First-principles data

Formula & Symmetry & System & Theory & Substitution energy [eV] \\
\hline
Y4RhAl & F-43m, No. 216 & gold substituting for rhodium, 1 out of 4 & PET-OMat-S (machine-learned potential) & 0.2 \\